Calculated properties

* orthorhombic TiSi<sub>2</sub> (space group Fddd), Sc diffusing by the vacancy mechanism, Ti sublattice, paired with V_Ti, lattice parameters a < b < c, rich limits at the elemental references or the onset of spontaneous vacancy formation, other compounds not considered: PBEsol on r²SCAN geometries (remark: the same calculation in r2SCAN missed its lab check; an upper bound; diffusion in real samples may be far faster) activation energy of diffusion with equilibrium vacancies, Ti-rich 8.00 eV, activation energy of diffusion with equilibrium vacancies, Si-rich 5.99 eV